First-principles data

KNbTe2(1 1 -1) surface in Cm, No. 8; r2SCAN+rVV10; surface formation energy 0.43 J/m²
Au7Hg(1 1 6) surface in I4/mmm, No. 139; DFT-r2SCAN; surface formation energy 0.78 J/m²
K2BeH4(1 0 0) surface in Pnma, No. 62; DFT-r2SCAN; surface formation energy 0.34 J/m²
FeCu2Al2 in I4/mmm, (110) surface, no spin; DFT-r2SCAN; surface formation energy 1.99 J/m²
Mg2PdO4(2 1 1) surface in Imma, No. 74; r2SCAN+rVV10; surface formation energy 1.79 J/m²
Ag15CuGa8B8O32(1 0 1) surface in C2, No. 5; DFT-r2SCAN; surface formation energy 0.53 J/m²
Hf2CN(10-10) surface in P63/mmc, No. 194; DFT-r2SCAN; surface formation energy 2.18 J/m²
CsCl-type CaPd(2 2 1) surface; DFT-r2SCAN; surface formation energy 0.88 J/m²
LaSn(1 1 1) surface in Cmcm, No. 63; DFT-r2SCAN; surface formation energy 0.74 J/m²
GdBi7MnGe7Te20(0 1 0) surface in Cm, No. 8; r2SCAN+rVV10; surface formation energy 0.48 J/m²
Ti2TaAu2N2 in P63/mmc, (0001) surface; DFT-r2SCAN; surface formation energy 0.99 J/m²
Ta3NbSi2(1 1 1) surface in Cmmm, No. 65; DFT-r2SCAN; surface formation energy 2.67 J/m²